Simulation summary

rev-vdW-DF2 predicts that MoO2Cl2 on the bare ruthenium (0001) surface (adsorbed as the whole molecule, 0.99 per square nanometre) (remark: partly dissociated, with a bond stretched by over 18%; at best metastable, as a reacted form is lower in r2SCAN+rVV10) has a shortest bond from adsorbate Mo to surface Ru of 2.46 Å.

LC-ωPBE-D3(BJ)/SMD//B3LYP-D4 gives the aqueous cleavage of the In-O bond of In(OH)2(H2O)-OZn(OH)(H2O)2 (a cluster model of an oxide of In, Ga, Zn or Sn, such as IGZO or ITO) by F⁻ (with 3 extra explicit water molecules and 1 M etchant, route where the new group first attaches to the metal) (remark: this method missed its lab check; includes the metal's uptake of water; the metal may hold too few waters; forms with a further bridge, which can be much lower, were left out) a Gibbs energy of the reactant complex relative to the separated reactants (25 °C) of 7.1 kJ/mol, a Gibbs energy of the first transition state relative to the separated reactants (In-F forms, 25 °C) of 31.4 kJ/mol, a Gibbs energy of the intermediate relative to the separated reactants (with the bond whole and a new group other than water on the metal, 25 °C) of 6.0 kJ/mol, a Gibbs energy of the second transition state relative to the separated reactants (In-O breaks, 25 °C) of 39.1 kJ/mol and a Gibbs energy of the product complex relative to the separated reactants (25 °C) of 11.5 kJ/mol.

ωB97M-V/SMD//B3LYP-D4 with no outer waters gives aqueous-phase [Cd(HO2)(H2O)5]+ (octahedral, singlet, ligand bound by 1 O, protonated at O; ligand, in any protonation state: peroxide) (remark: a structure keeps a stray imaginary mode) a Wiberg bond order from Cd to the ligand's O of 0.20, a lowest Wiberg bond order from Cd to water of 0.09 and a highest Wiberg bond order from Cd to water of 0.10.

r²SCAN predicts that LuPd2Si [Pnma, #62] (crystal structure from r²SCAN, lattice constants ordered c < b < a) has a ballistic conductance per area (across the (111) plane) of 0.251 ×10¹⁵ S/m².

ωB97M-V//PBE0-D3(BJ) gives the gas-phase reaction MoCp(CO)2(NO) → Mo(CO)2(NO) + Cp (remark: not checked against measurements; unsure, as CCSD(T) disagrees) a reaction enthalpy at 298 K of 503.0 kJ/mol.

CCSD(T)//ωB97X-D3(BJ) predicts that the reaction YCl2(SH)(g) + e⁻ → YCl2(g) + SH⁻(g) (remark: not checked against measurements) has a thermochemical threshold energy at 0 K of 1.78 eV.

r²SCAN predicts that polar orthorhombic (Pca21) HfO2 with La on 6.25% of the cation sites and compensating vacancies on 1.56% of the O sites ((001) film at +2% biaxial strain, one quasi-random Hf30La2O63 cell, single domain, axis 1 the long one and 3 along the polarization as counted from fluorite) (remark: not checked against measurements) has a piezoelectric constant e33 of -2.29 C/m², a piezoelectric constant e31 of -4.07 C/m², a piezoelectric constant e32 of -2.23 C/m², a piezoelectric constant e15 of -0.94 C/m² and a piezoelectric constant e24 of 0.21 C/m².

r²SCAN gives an O atom (bonded to 2 Ga and 1 Zn; 2.76 Å from the defect) at interstitial H (charge +1; as a hydroxyl; nearest metals Ga at 2.4 Å, Zn at 2.7 Å, In at 2.7 Å, Ga at 2.8 Å and In at 3.0 Å) in amorphous In-Ga-Zn oxide (In:Ga:Zn = 1:2:1) (remark: such values missed their lab check; a learned potential made the glass) a quadrupole coupling C_Q of ¹⁷O of 5.91 MHz and a field-gradient asymmetry η of 0.73.

r²SCAN gives interstitial Na (Na(i)) in cubic boron nitride (remark: a lower state may be missing) a unpaired electrons (charge +1) of 0.0, a unpaired electrons (charge 0) of 1 and a local moment on the Na atom (charge 0, in its PAW sphere) of 0.01 μB.

r²SCAN on r²SCAN+rVV10 geometries predicts that a C atom (in C12H13Ru; bonded to H, 2 C and Ru; one of 5 alike) of reacted (benzene)(1,3-cyclohexadiene)ruthenium (split into C12H13Ru (on Al and Ru) and H (on Ru)) on pristine RuAl(110) (adsorption density 1.00 nm⁻²) (remark: other products may be lower) has a Bader charge of C (ground state) of -0.15 e, a Bader charge of C (with the core hole, counting its charge) of -1.22 e, an adsorbate's gain of Bader electrons with the core hole (which overstates the charge transfer) of 0.82 and a range of the initial-state C 1s shifts over the like atoms (highest less lowest) of 0.18 eV.

GGA-PBEsol predicts that the bcc W(110) / 7 atomic planes of N-terminated rock-salt TiN(111) / bcc Mo(110) junction (bottom-to-top order, commensurate at 10:9:10 surface unit cells, ≤1.1% strain, close-packed directions aligned) (remark: the same calculation in r2SCAN missed its lab check; an idealized interface) has a work of adhesion (between the lower W and the TiN) of 5.53 J/m² and a work of adhesion (between the TiN and the upper Mo) of 5.55 J/m².

ωB97X-D3(BJ) gives gaseous AlCl2(OPh)⁺ (doublet, cation of: dichloro(phenoxo)aluminium) a zero-point energy of 2.687 eV.

DD-PBE0 + transition-state theory with r²SCAN prefactors predicts that interstitial H in amorphous InGaZnO4 (mean over sites) (remark: a learned potential made the glass; not checked against measurements; only 18 of 64 sites gave a value; in r2SCAN it would probably ionise first at some sites; a larger cell would probably lower r2SCAN's barrier at most sites) has a log10 of the lowest-barrier hop's rate per second (charge -1, from H on metal to a hydroxyl, at 100 °C) of -3.0, a log10 of the lowest-barrier hop's rate per second (charge -1, from H on metal to a hydroxyl, at 250 °C) of 1.7 and a log10 of the lowest-barrier hop's rate per second (charge -1, from H on metal to a hydroxyl, at 400 °C) of 4.3.

r²SCAN+rVV10 gives the band of the Ge-O stretch of OH bonded to Ge (one mode per cell) at the reacting site after the step H2O(g) → OH* + H* (at the two atoms of one dimer (bare Ge and bare Ge)) on otherwise H-covered Si(001)-2×1 (2.4 nm² cell) (remark: the product may have lower forms) a mean length of the stretching bonds of 1.807 Å and a Cartesian force constant between the bond's two atoms (along the bond) of 18.6 eV/Å².

r²SCAN predicts that substitutional Na on the Cu site (NaCu) in cuprite (dicopper oxide) (charge 0, atom: O with 3 Cu at 1.81 Å and 1 Na at 2.10 Å, 2.1 Å from the defect) has a Bader charge of O (ground state) of -1.14 e and a change in the Bader charge of O (from the perfect crystal) of -0.04 e.

LAK ΔSCF on r²SCAN geometries predicts that an O atom (neighbours Zn at 1.90 Å (which has 4 O), Zn at 1.99 Å (5 O), In at 2.18 Å (5 O), Ga at 2.19 Å (5 O)) in non-crystalline In–Ga–Zn oxide with [In]:[Ga]:[Zn] = 2:1:3 (no defects, quench #2) (remark: not checked against measurements; a learned potential made the glass) has a core-level O 1s binding-energy shift (relative to its element's mean in the defect-free film) of -0.59 eV.

HSE06 on r²SCAN geometries gives an O atom (bonded to 2 In and 2 Ga; 3.50 Å from the defect) at interstitial H (charge -1; as a hydroxyl; nearest metals Ga at 2.5 Å, Ga at 2.6 Å, Ga at 2.6 Å, In at 2.9 Å and In at 2.9 Å) in non-crystalline In–Ga–Zn oxide with [In]:[Ga]:[Zn] = 2:3:1 (remark: such values missed their lab check; a learned potential made the glass; it may ionize in a larger cell; metals trap two of the electrons, and in HSE06 such forms are almost never as stable as charge +1) a quadrupole coupling C_Q of ¹⁷O of -2.70 MHz.

r²SCAN-D4//ωB97X-D3(BJ) gives the gas-phase dissociation Zr(CH2Ph)Cl3 → Zr(CH2Ph)Cl2 + Cl (remark: not checked against measurements) a bond dissociation energy at 0 K of 4.75 eV.

r²SCAN+rVV10 predicts that the reaction Si-O + H2O → Si-OH + H-O of one molecule with one Si-O bond in Si4O5N2 in non-crystalline form (lowest value found among bonds of this type) (remark: barely checked against measurements; a learned potential made the glass; probably about 0.2 eV too low, to judge by coupled cluster on molecules) has a transition-state energy (relative to the free gas and the empty glass) of -0.06 eV.

PBE0-D3(BJ)//ωB97X-D3(BJ) predicts that the gas-phase dissociative electron attachment e⁻ + TaO(OMe) → Ta(OMe)⁻ + O (remark: not checked against measurements) has a thermochemical threshold energy at 0 K of 7.65 eV.

optB88-vdW//r²SCAN+rVV10 predicts that the reaction CF3C2H4SH → C3H4F3S* + H* (by S-H scission) on bare W(110) surface (supercell area of 1.13 nm²) (remark: not checked against measurements) has a reaction energy (from the separated reactants to the adsorbed products) of -3.04 eV.

LAK on r²SCAN geometries gives an O atom (bonded to 1 In and 2 Zn; 1.72 Å from the defect) at interstitial H (charge +1; as a hydroxyl; nearest metals In at 2.5 Å, In at 2.7 Å, In at 2.7 Å, Zn at 2.8 Å and Zn at 2.9 Å) in In-Zn-O in the amorphous phase (In:Zn at. ratio 1:1) (remark: such values missed their lab check; a learned potential made the glass; includes a lasting rearrangement of the glass) a quadrupole coupling C_Q of ¹⁷O of -2.96 MHz.

r²SCAN+rVV10//rev-vdW-DF2 predicts that CH3C adlayer on the Ir(211) surface (A = 1.09 nm²) (remark: a forced packing, past saturation) has a mean formation energy per adsorbate (12.8 per nm², against CH4(g) and H2(g)) of 2.18 eV.

r²SCAN on r²SCAN+rVV10 geometries predicts that the reaction Si-O + NH3 → Si-NH2 + H-O of one molecule with one Si-O bond in ordinary-density a-SiO2 constructed with a bond-switching algorithm (single typical site: bond length 1.61 Å, Si under attack with 4 O neighbors, departing O with 2 Si neighbors and a bond angle of 132°) (remark: the same calculation in r2SCAN+rVV10 missed its lab check on reaction energies; the glass is a bond-switching model; the attacked bond doesn't fully break) has a reaction energy (from the free gas and the empty glass, negative if favourable) of 1.59 eV.

PBEsol on r²SCAN geometries gives Mo diffusing by the vacancy mechanism in ditantalum carbide [P-3m1, #164] (substitutional on the Ta site, paired with V_Ta) (remark: not checked against measurements) a solute-vacancy binding energy (positive if they attract) of 0.08 eV.

B2GP-PLYP-D3(BJ)//ωB97X-D3(BJ) predicts that the gas-phase dissociative ionization e⁻ + HfCl3(OEt) → HfCl3 + OEt⁺ (rearranged) + 2 e⁻ (remark: not checked against measurements) has a thermochemical threshold energy at 0 K of 11.78 eV.

HSE06 on r²SCAN+rVV10 geometries gives orthorhombic antipolar Hf0.5Zr0.5O2 (space group No. 61, Pbca) containing calcium on 3.12% of its cation sites and charge-balancing oxygen vacancies on 1.56% of its O sites (εxx = εyy = +1% referred to the polar phase's (111) plane, this phase's own lowest-energy orientation, one SQS realization, Zr16Hf15CaO63) (remark: not checked against measurements) a highest filled level relative to the polar Pca21 film's (aligned at the anions) of -0.09 eV and a lowest empty level relative to the polar Pca21 film's (aligned at the anions) of 0.23 eV.

transition-state theory on optB88-vdW//r²SCAN+rVV10 (no better than guessing on published processes) gives the initial uptake of MoO2Cl2 after the inhibitor 1,3-dimethylimidazol-2-ylidene (100 Pa; a full layer wherever it stays) on bare Mo(110) versus amorphous SiO2 with 4.1 OH per nm² (precursor at 10 Pa) (remark: r2SCAN+rVV10 missed its lab check on sticking probabilities; first steps on ideal surfaces, not a film's selectivity; one patch of a glass that a learned potential made; the limits are for a further step that takes 1 s or no time; the slab has a lower form; this approach missed its lab check on selectivity; uptake on Mo(110) may be too high) a lower limit of log10 of the uptake rate on Mo(110) over that on SiO2 (250 °C) of 0.0 and a upper limit of log10 of the uptake rate on Mo(110) over that on SiO2 (250 °C) of 1.8.

LC-ωPBE-D3(BJ)/SMD//B3LYP-D4 gives the aqueous cleavage of the Si-O bond of Si(OH)F2-OSi(OH)3 (a cluster model of SiO2) by HF2⁻ with NH4⁺ (3 further explicit waters, etchant at 1 mol/L, its parts already together, a second alternative to the lowest path found, associative path) (remark: this method missed its lab check) a Gibbs energy barrier at 25 °C (largest rise from the reactants or any minimum reached first) of 41.4 kJ/mol.

rev-vdW-DF2//r²SCAN+rVV10 gives the reaction O-Hf(C5H5)(NMe2)2* + H2O → O-Hf(C5H5)(NMe2)(OH)* + HNMe2 (co-reactant's ligand exchange; following O-H* + HfCp(NMe2)3 → O-Hf(C5H5)(NMe2)2* + HNMe2; the grafted Hf is bonded to one O and one OH of the surface) on hexagonal La2O3(0001) hydroxylated to 10.0 OH/nm² (surface supercell of 1.20 nm²) (remark: not checked against measurements; includes a rearrangement after desorption; other bonds change too) a desorption energy of the gaseous product of -0.72 eV.

DD-r²SCAN predicts that a vacancy of N next to interstitial H in wurtzite GaN [P63mc] (net spin 1 μB at charge +1 and 0 μB at charge 0) (remark: one charge is never the lowest (negative U)) has a transition level above valence band (+1/0) of 2.34 eV and a transition level below conduction band (+1/0) of 1.35 eV.

binary-encounter-Bethe (BEB) theory on Hartree-Fock orbitals with an ωB97M-V threshold predicts that gaseous Si(OMe)3 (name: trimethoxosilicon) (remark: not checked against measurements) has a total electron-impact ionization cross section at 8 eV of 0.0612 Å², a total electron-impact ionization cross section at 10 eV of 0.327 Å², a total electron-impact ionization cross section at 12 eV of 0.561 Å², a total electron-impact ionization cross section at 15 eV of 1.57 Å², a total electron-impact ionization cross section at 20 eV of 4.26 Å² and a total electron-impact ionization cross section at 30 eV of 9.16 Å².